Computed values

Formula & System & Functional & Remark & Common logarithm of the net per-site reaction rate in s⁻¹ at 150 °C, competition from other reactions ignored & Common logarithm of the net per-site reaction rate in s⁻¹ at 250 °C, competition from other reactions ignored & Common logarithm of the net per-site reaction rate in s⁻¹ at 350 °C, competition from other reactions ignored & Common logarithm of the net per-site reaction rate in s⁻¹ at 450 °C, competition from other reactions ignored \\
\hline
wurtzite CoO(0001) with 5.7 bridging OH per nm² (a model of cobalt's native oxide) & reaction Mo(PhEt)2 → Mo(PhEt)* + PhEt (Mo(PhEt)2 = bis(ethylbenzene)molybdenum), 1.40 nm² cell, gas at 10 Pa & transition-state theory on r2SCAN+rVV10 & this method missed its lab check on sticking probabilities; a lower path may exist & -0.2 & -0.4 & -0.5 & -0.6 \\